DFT results

CdGeI4 [Pm, monoclinic] (-0.75% [010] uniaxial strain) was studied in PBE+D3(BJ), where its distance from iodine to the furthest atom in its first coordination sphere equals 3.017 angstrom and its strain averaged over the two transverse directions equals 0.213 %.